Simulation summary

Within DFT-PBEsol, monoclinic GaIn3SeS3 (space group Pm) (remark: doubtful: it relaxed to a cell whose proportions differ from the given one's by over 8%) is found to have a vt (polycrystal) of 2.020 km/s and a θD^el of 234.8 K.

CsH2P (space group Cm) was studied in DFT (LDA), where its vt (polycrystal) equals 1.819 km/s and its θD^el equals 222.3 K.

Within DFT-PBEsol, triclinic SnHgCuNaSSe3 (space group P1) is found to have a vt (polycrystal) of 1.512 km/s and a θD^el of 171.3 K.

TlInCd2F4Cl2 (space group I4mm) was studied in r2SCAN+rVV10, where its vt (polycrystal) equals 1.488 km/s and its θD^el equals 182.0 K.

monoclinic Ag2La2Mg2Si3Ge (space group C2) was studied in SevenNet-0 (machine-learned potential), where its vt (polycrystal) equals 2.287 km/s and its θD^el equals 277.9 K.

monoclinic Sn2Cd2AsP2Sb (space group C2) was studied in PET-OMAD-S (machine-learned potential), where its vt (polycrystal) equals 2.069 km/s and its θD^el equals 227.5 K.

orthorhombic La2ZnSn intermetallic (space group Pmm2) was studied in DFT-HSE06, where its vt (polycrystal) equals 1.930 km/s and its θD^el equals 208.7 K.

Within PET-OMAD-S (machine-learned potential), rhombohedral Be3Ba3AsP2H3 (space group R3) is found to have a vt (polycrystal) of 3.093 km/s and a θD^el of 394.2 K.

triclinic CdMgSeS (space group P1) was studied in DFT-PBEsol, where its vt (polycrystal) equals 1.924 km/s and its θD^el equals 222.0 K.

tetragonal RhCd2 intermetallic (space group P4/mmm) was studied in DFT-HSE06, where its vt (polycrystal) equals 2.258 km/s and its θD^el equals 272.5 K.

Within PET-OMat-S (machine-learned potential), La4RuIrAg2 (space group Pm) is found to have a vt (polycrystal) of 1.369 km/s and a θD^el of 153.0 K.

orthorhombic Co10TiAl intermetallic (space group Imm2) was studied in EAM (force field), where its vt (polycrystal) equals 2.649 km/s and its θD^el equals 387.6 K.

Within PET-OMat-S (machine-learned potential), triclinic CuAg3In2 intermetallic (space group P1) is found to have a vt (polycrystal) of 1.361 km/s and a θD^el of 173.2 K.

Within MACE-MPA-0 (machine-learned potential), triclinic SnZn2GePAs3 (space group P1) is found to have a vt (polycrystal) of 2.363 km/s and a θD^el of 272.6 K.

Ba3GeS4O (space group R3m) was studied in DFT-PBEsol, where its vt (polycrystal) equals 1.911 km/s and its θD^el equals 211.2 K.

Within GFN1-xTB (tight binding), monoclinic Al2Ga2P3Sb (space group Cm) is found to have a vt (polycrystal) of 3.026 km/s and a θD^el of 354.0 K.